Computed values

crystal  space group  system  functional  remark  result  experiment
lithium strontium phosphide LiSrP  P-6m2  Lu-for-Sr substitution (Lu_Sr), 1 in 8  r²SCANh  -  calculated widest gap near the Fermi level 0.520 eV; calculated gap between filled and empty levels 0.335 eV; net spin moment of the cell 1 μB; largest spin moment on one atom 0.071 μB  -
AlIn5As2Sb4  Pmm2  neutral In vacancy (V_In) (site 1 of 5), 24-atom cell, from the pure elements  PBEsol  doubtful  formation energy 0.55 eV  -
scandium zinc silicide Sc3Zn4Si2  P-62m  (10-10) surface plane, 16.7 Å film  PBEsol  -  density of states within about 0.2 eV of the Fermi level 0.392 states/eV per atom  -
Pb7S5Se2  P-1  neutral Pb vacancy (V_Pb) (site 2 of 4), 28-atom cell, from the pure elements  r2SCAN  doubtful  formation energy 2.42 eV  -
magnesium molybdate  Cmcm  N-for-O substitution (N_O) (3-fold site), 1 in 24  PBEsol  -  net spin moment of the cell 1 μB; largest spin moment on one atom 0.580 μB  -
ruthenium iron iridium silicide RuFeIrSi  F-43m  -  PET-OMat-S (machine-learned potential)  -  shear modulus (Hill average) 88.17 GPa; Young's modulus (Hill average) 236.3 GPa; elastic constant C11 358.4 GPa; elastic constant C12 190.0 GPa; elastic constant C44 90.92 GPa; Poisson's ratio (Hill average) 0.340  -
intermetallic RuCo2Ni2Al5(11-20)  Cm  4.1 Å film  r2SCAN  -  surface energy 2.19 J/m²  -
intermetallic Ir2Co5(11-20)  R-3m  3.9 Å film  MACE-MPA-0 (machine-learned potential)  -  surface energy 2.47 J/m²  -
intermetallic LaFeAl11  P-1  neutral Al vacancy (V_Al) (next to 12 Al, 1 Fe and 1 La), 26-atom cell  PBEsol  -  density of states within about 0.4 eV of the Fermi level 0.470 states/eV per atom  -
Al3GaP2As2  Amm2  -  GFN1-xTB (tight binding)  -  bulk modulus 67 GPa  -
tavorite-type FeLiSO4F  -  -  SOGGA  -  largest spin moment on one atom 3.597 μB  -
intermetallic Rh3Sn(10-10)  P6_3/mmc  4.8 Å film  r2SCAN  -  mean distance to the nearest neighbour 2.626 Å; distance between the film's outermost nuclei 3.197 Å; shortest distance between two atoms 2.588 Å  -
Zr8N2O  C2/m  -  HSE06  -  density of states within about 0.4 eV of the Fermi level 0.432 states/eV per atom  -
hafnium niobium carbide HfNb2C3  P-3m1  -  PBEsol  -  density of states within about 0.2 eV of the Fermi level 0.288 states/eV per atom; shear modulus (Hill average) 214.5 GPa; Young's modulus (Hill average) 518.1 GPa; elastic constant C11 568.0 GPa; elastic constant C12 136.2 GPa; elastic constant C13 178.2 GPa  -
intermetallic MgScRhPt(110)  F-43m  8.9 Å film  PET-MAD-S 1.6 (machine-learned potential)  -  surface energy 1.59 J/m²  -
TlCl  Fm-3m  (001) surface, 15.8 Å film  r2SCAN  -  calculated smallest direct gap 2.873 eV  bulk TlCl (CsCl structure, Pm-3m): smallest direct gap 3.41 eV (4.2 K, X6+ to X6-)